Computed values

1. AlAsGaP (P3m1, #156), phosphorus-site germanium, 1/9 substitution: sX-LDA calculated widest gap near the Fermi level 1.302 eV, largest spin moment on one atom 0.089 μB
2. Sc2As (P4/nmm), (101) surface, 13.9 Å film: OFR2 work function 3.04 eV
3. Br₂I₂K₂Pt (Cmmm, #65): TPSS electron effective mass 0.53 electron masses
4. intermetallic Li₄AgCu (Amm2, #38): DFT-r2SCAN density 3.634 g/cm³, mean distance to the nearest neighbour 2.707 Å, lattice constant a 4.536 Å, lattice constant b 2.760 Å, lattice constant c 14.54 Å, mean distance from Ag to its 12 nearest neighbours 2.805 Å
5. Sc4N2Se3 (C2/m): DFT-PBEsol lowest optical phonon at the zone centre (negative if imaginary) 80.21 cm⁻¹
6. AlClS (P2₁/m, #11), neutral hydrogen interstitial, 48-site supercell: DSH (remark: doubtful: a hybrid seldom loses a moment, so this one has probably kept a false state from its start) calculated widest gap near the Fermi level 4.688 eV, calculated gap between filled and empty levels 0.000 eV, net spin moment of the cell 0.000 μB, largest spin moment on one atom 0.000 μB
7. C₃Si₂W, (010)-oriented film, about 14 Å thick, orientation given in the ordered crystal's axes, with tin in place of the outermost carbon: DFT-PBEsol mean distance to the nearest neighbour 1.994 Å, height between the outermost atoms 15.64 Å, distance from a replaced site to the nearest atom of the rest of the film 2.708 Å
8. cubic barium metastannate (Pm3̄m, #221), tin-site copper, 1/7 substitution: DFT-r2SCAN net spin moment of the cell 1 μB, largest spin moment on one atom 0.714 μB
9. GaAl5As3Sb3 (Pm), neutral Sb vacancy (site 3 of 3), 24-atom cell, from the pure elements: PET-OMat-S (machine-learned potential) formation energy 3.07 eV
10. (110) intermetallic TiW₃ surface (Fm3̄m, #225), t_film = 8.9 Å: r²SCAN+SOC (remark: doubtful: it includes the strain energy of another functional's geometry) surface energy 3.05 J/m²
11. tantalum chromium sulfide (Ta₂CrS₆) (C2/m, #12), neutral sulfur-site vacancy (next to 2 Cr and 1 Ta), 36-site supercell: DFT-HSE06 density of states within about 0.4 eV of the Fermi level 0.169 states/eV per atom, spin polarisation near the Fermi level -15.59 %, net spin moment of the cell 10.93 μB, largest spin moment on one atom 3.187 μB
12. intermetallic AgCuIn₄ (Cccm, #66), neutral indium-site vacancy (site 2 of 2), 36-site supercell: DFT (LDA) density of states within about 0.4 eV of the Fermi level 0.361 states/eV per atom
13. cesium platinum nickel selenide (Cs₂Pt₂NiSe₄) (Fmmm, #69), neutral cesium-site vacancy, 36-atom supercell, elemental reference states: r²SCAN+rVV10 (remark: doubtful: it includes the strain energy of another functional's geometry) formation energy 3.23 eV
14. Hf3ZrRh2 (P4mm), Ta substituting for Hf (next to 5 Hf, 4 Rh and 4 Zr), 1 in 12: r²SCAN+SOC (remark: doubtful: it includes the strain energy of another functional's geometry) substitution energy 0.45 eV
15. Mo₂S₅Se₃V₂ (Pm, #6), neutral selenium-on-molybdenum antisite (next to 6 S), 24-site supercell: HISS density of states within about 0.4 eV of the Fermi level 0.206 states/eV per atom
16. cobalt aluminum silicide (Co₂AlSi₂) (P3̄m1, #164), cobalt-site ruthenium, 1/12 substitution: DFT-PBEsol density of states within about 0.4 eV of the Fermi level 0.365 states/eV per atom